Calculated properties

Formula	Symmetry	System	Theory	Remark	Change in the rigid work of separation per Te atom (from the pure crystal's) [eV]	Peak traction (in rigid separation) [GPa]	Relative change in the peak traction (from the pure crystal's) [%]
cubic Al	#225	decohesion at a (111) layer of tellurium atoms substituting for aluminum, 3.63 Te atoms/nm² (1 per 4 primitive surface cells), charge-neutral supercell, cleaved between atomic layers 2.30 Å apart	DFT-r2SCAN	not checked against measurements; the guests' form in the crystal is probably only metastable	-1.09	8.20	-39.8